We ran HSE06, with the vacuum from r2SCAN on the (11-20) surface of SrNiF6 (space group R-3m) (against: water) and found that its HSE06 ionisation potential (IP) is 10.95 eV and its EA (HSE06) is 7.01 eV. When the WCuTlS$_4$(110) surface (space group #82) is calculated with HSE06, with the vacuum from r2SCAN+rVV10, the HSE06 ionisation potential (IP) is 5.62 eV and the hybrid-functional (HSE06) electron affinity at the most stable facet is 3.47 eV.